## Ba3Mn3O7 (space group Cc)
DFT (r2SCAN) results
maximum on-site magnetic moment: 3.56 μ_B
μ_0M_s: 0.00 T
energetic preference for ferromagnetism over the lowest-lying alternative ordering: -114.6 meV per magnetic atom

## monoclinic Bi2VO4 (space group P21/c)
r2SCAN+U+rVV10 results
ΔH_f: -1.71 eV atom⁻¹

## orthorhombic TcNiSi2 (space group Ibam)
PET-MAD, harmonic, on a structure that the potential relaxed and DFT didn't results
frequency of the softest zone-centre optic mode with a machine-learning interatomic potential (negative when imaginary): 63 cm⁻¹
maximum phonon frequency at Γ from a machine-learned interatomic potential (no NAC): 433 cm⁻¹
lowest vibrational wavenumber among modes that double the unit cell (machine-learned force field, negative when imaginary): 36 cm⁻¹
largest imaginary phonon frequency from a machine-learning potential (given as negative, 0 if none): 0 cm⁻¹
maximum phonon frequency (machine-learning potential): 455 cm⁻¹
MLIP-predicted mean phonon wavenumber: 256 cm⁻¹

## monoclinic AgNi3Fe2O4(BO3)2 (space group P21/c)
r2SCAN+U results
ρ: 5.39 g cm⁻³
decomposition energy (negative if stable): 48 meV per atom

## rhombohedral Th2MoOs3 (space group R-3m)
DFT (r2SCAN) results
ΔH_f: -0.23 eV atom⁻¹

## orthorhombic SiTeS (space group I212121)
r2SCAN+rVV10 results
cell volume per atom: 27.8 Å³/atom

## rhombohedral FeVO3 (space group R3c)
r2SCAN+U results
maximum altermagnetic spin splitting: 0.16 eV
average altermagnetic spin splitting: 0.045 eV
stabilization energy of the best altermagnetic state over the best non-altermagnetic state: 21.5 meV per magnetic atom

## trigonal BaGa2TiO6 (space group P3m1)
DFT (r2SCAN) results
ΔH_f: -2.71 eV atom⁻¹

## tetragonal MnPdZn (space group P4/mmm)
DFT (r2SCAN) results
bulk modulus: 122 GPa

## orthorhombic NdInVN3 (space group Cmcm)
DFT (r2SCAN) results
cell volume per atom: 17.6 Å³/atom

## NpZrO4 (space group I41/amd)
hybrid DFT (HSE06) results
calculated electronic band gap: 3.24 eV

## bridgmanite (MgSiO3) (space group Pnma)
hybrid DFT (HSE06) results
calculated electronic band gap: 7.95 eV
expt.: MgSiO3 (enstatite, Pbca): band gap 8.8 eV (300 K, normal-incidence specular reflectance)

## tetragonal Sr2ScO3Cl (space group P4/nmm), compare: mixture
LDA against the same mixture relaxed again results
formation energy with respect to competing phases (LDA): -25 meV per atom

## cubic Cu3ZnO4 (space group P-43n)
DFT (r2SCAN) results
cell volume per atom: 10.1 Å³/atom

## monoclinic YSnVS5 (space group P21/m)
r2SCAN+rVV10 results
ΔH_f: -1.23 eV atom⁻¹

## triclinic FeV2O5 (space group P-1)
r2SCAN+U results
total magnetic moment per atom: 0.25 μB/atom

## (010)-oriented orthorhombic CrMnFeC surface (space group Pna21)
DFT (r2SCAN) results
E_surf: 2.36 J m-2

## monoclinic ReMn22B6 (space group Cm)
DFT (r2SCAN) results
ρ: 7.45 g cm⁻³
E_coh: 4.13 eV atom⁻¹
DOS at the Fermi level: 0.489 per eV per atom

## monoclinic Mg3HfO5 (space group C2/m)
DFT (r2SCAN) results
calculated smallest valence-to-conduction band separation at the same k-point: 5.60 eV

## orthorhombic MgVSiO4 (space group Pnma)
DFT (r2SCAN) results
total magnetic moment per atom: 0.00 μB/atom

## ZrMn6Ge5Sb (space group P-6m2)
DFT (r2SCAN) results
remark: the magnetic order is undecided
maximum on-site magnetic moment: 2.58 μ_B
μ_0M_s: 0.00 T
spin polarization ratio at the Fermi energy (absolute value): 0.00 %
energetic preference for ferromagnetism over the lowest-lying alternative ordering: -2 meV per magnetic atom

## tetragonal Ti5Fe3Rh5Sn5 (space group I-4m2), double counting: fixed, bands: r2scan, kelvin: 600
r2SCAN+DMFT at 600 K with a fixed double counting, paramagnetic results
E_g (DMFT, paramagnetic): 0.0 eV
maximum single-axis long-lived local moment of the paramagnetic phase from DMFT: 0.75 μ_B
max. local √⟨m_z²⟩ (DMFT): 1.77 μ_B

## hexagonal YCu3O6 (space group P63mc)
PET-MAD, harmonic, on a structure that the potential relaxed and DFT didn't results
frequency of the softest zone-centre optic mode with a machine-learning interatomic potential (negative when imaginary): 91 cm⁻¹
maximum phonon frequency at Γ from a machine-learned interatomic potential (no NAC): 687 cm⁻¹
lowest vibrational wavenumber among modes that double the unit cell (machine-learned force field, negative when imaginary): 61 cm⁻¹
largest imaginary phonon frequency from a machine-learning potential (given as negative, 0 if none): 0 cm⁻¹
maximum phonon frequency (machine-learning potential): 696 cm⁻¹
MLIP-predicted mean phonon wavenumber: 369 cm⁻¹

## 2H delafossite silver aluminate
DD-r2SCANH with spin-orbit coupling results
calculated electronic band gap: 3.37 eV
expt.: AgAlO2 (orthorhombic β, Pna21): band gap 2.95 eV